Calculated properties

Within PBE, BiCrTeO6 (P-31c) is found to have a net spin moment of 0.0 μB per atom.

When CoCr2O4 (Fd-3m) is measured, the formation enthalpy is -1432.2 kJ/mol, or -2.1205 eV/atom (spinel, 298 K). Within r2SCAN+U, spinel cobalt chromite (Fd3̄m, cubic) is found to have a formation energy from the elements of -2.1 eV/atom.

Within PBE, Nb₃B₈ (Fmmm, orthorhombic) is found to have a density of 5.67 g/cm³, an E_hull (compound itself excluded from the hull) of 33 meV atom⁻¹, a cohesive energy E_c of 7.02 eV/atom and a density of states at the Fermi level of 0.22 per eV per atom.

Rb₂Te₂ (I4/mmm, tetragonal) was studied in r2SCAN+rVV10, where its atomic volume equals 40 Å³ per atom.

Within HSE06, NaSr₂NI₂ (P3̄m1, trigonal) is found to have a computed direct band gap of 2.99 eV.

Within r2SCAN, BeAl₂C₂ (R3̄m, rhombohedral) is found to have a computed E_g of 1.5 eV.

Within r2SCAN+U, MnCrO2(OH)2 (Fdd2) is found to have a net spin moment of 0.1 μB per atom.

Within r2SCAN, CaMnZnGe₂ (I4̄m2, tetragonal) is found to have a formation energy from the elements of -0.5 eV/atom.

NaPbSbTe3 (Cm) was studied in r2SCAN+rVV10, where its formation energy from the elements equals -0.5 eV/atom.

ScCuGe (R3m, rhombohedral) was studied in r2SCAN, where its formation energy from the elements equals -0.7 eV/atom.

IrSeBr (C2/m) was studied in r2SCAN+D4, where its net spin moment equals 0.0 μB per atom.

Zr₂TiSi₆ (Cmcm, orthorhombic) was studied in r2SCAN, where its atomic volume equals 16 Å³ per atom.

In experiments on LuFeO3 (Pnma), the density is 8.46 g/cm³ (single crystal, X-ray density, X-ray diffraction). Within r2SCAN, orthorhombic LuFeO₃ is found to have a density of 8.51 g/cm³, an E_hull (compound itself excluded from the hull) of -3 meV atom⁻¹ and a cohesive energy E_c of 6.28 eV/atom.

zirconium phosphite (P3̄, trigonal) was studied in HSE06, where its computed direct band gap equals 6.22 eV.

Within r2SCAN, calcium-ferrite-type NaCr₂O₄ is found to have an atomic volume of 10 Å³ per atom.

La2CuZrO6 (P21/c) was studied in r2SCAN, where its net spin moment equals 0.0 μB per atom.

Within r2SCAN+rVV10, LiPbBr₃ (R3c, rhombohedral) is found to have a formation energy from the elements of -1.3 eV/atom.

CdGaAlTe4 (I-4) was studied in HSE06, where its computed E_g equals 1.6 eV.

Within r2SCAN, CaLaYO₄ (Cmc2₁, orthorhombic) is found to have a density of 5.31 g/cm³ and a cohesive energy E_c of 6.65 eV/atom.

Within r2SCAN, LiWOs₂ (Fm3̄m, cubic) is found to have a K_0 of 277 GPa.

Within r2SCAN, Na6CuPd2O6 (Immm) is found to have a cohesive energy E_c of 3.61 eV/atom.

Within PBE, HoZrS₂ (P6₃/mmc, hexagonal) is found to have a K_0 of 114 GPa.

Within r2SCAN, Mg₂VMoO₆ (P2₁/c, monoclinic) is found to have a net spin moment of 0.0 μB per atom.

rubidium hexafluorozirconate (P3̄m1, trigonal) was studied in r2SCAN+U, where its net spin moment equals 0.0 μB per atom.